Computed values

- WMoTe4, ultrathin sheet: rev-vdW-DF2 (remark: without LO-TO splitting) highest optical phonon frequency at Γ 278 cm⁻¹
- TaTi4C5 in R-3m, -1.5% uniaxial strain along [0001]: PET-MAD-S 1.6 (machine-learned potential) E(ε) − E(0) 2.827 meV atom⁻¹, uniaxial stress (tension positive) -5.663 GPa